First-principles data

- Rb2Ga12Se13 in Amm2: HSE computed band gap 0.82 eV